DFT results

Formula  Space group  Case  Method  Remark  ΔE_sub [eV]
trigonal cesium antimony bromide  -  Pb_Sb, sublattice concentration 1/4  SevenNet-l3i5 (machine-learned potential)  -  -0.23
rhombohedral C1 N3 Nb1 Ti3  R3m, no. 160  Mo_Ti (site 1 of 3), sublattice concentration 1/12  DFT (r2SCAN)  doubtful: it includes the strain energy of another functional's geometry  3.16
Bi2FeAlO6  R3  Pb substituting for Bi (site 2 of 2), 1 in 6  TPSS  doubtful: it includes the strain energy of another functional's geometry  0.93
cubic Co4 Mo1 Ta1  F-43m, no. 216  Ru_Co, sublattice concentration 1/16  PET-OMat-S (machine-learned potential)  -  0.26